DFT results

formula	system	functional	remark	result
parallel MoSi₂N₄ bilayer with the top layer displaced halfway from AbBcBbA BcCaCcB to AbBcBbA CaAbAaC registry	under -4% biaxial strain, stacking listed bottom to top, anions in uppercase	DFT-LDA	not checked against measurements	stacking energy relative to AbBcBbA BcCaCcB 6.50 meV per unit cell; interlayer distance between facing atomic planes 3.094 Å
parallel bilayer of WSi2N4 with its upper layer shifted 5/12 of the cell's long diagonal from AbBcBbA AbBcBbA stacking	at +4% biaxial strain, sites lettered from the bottom, anions in capitals, AbBcBbA BcCaCcB is at 1/3	r2SCAN+rVV10	not checked against measurements	stacking energy relative to AbBcBbA BcCaCcB 9.71 meV per unit cell; interlayer distance between facing atomic planes 3.029 Å; dipole potential step (upper vacuum relative to lower vacuum) 133.4 mV
bilayer of WSiGeN4 (N-Ge-N-W-N-Si-N from the bottom) on MoSi2N4 in AbBcBbA AbBcBbA stacking	site letters run upward, cations lowercase and anions uppercase, layers constrained to equal in-plane lattice constants	r2SCAN+rVV10	not checked against measurements	stacking energy relative to AbBcBbA BcCaCcB 70.39 meV per unit cell; interlayer distance between facing atomic planes 3.452 Å; dipole potential step (upper vacuum relative to lower vacuum) 548.7 mV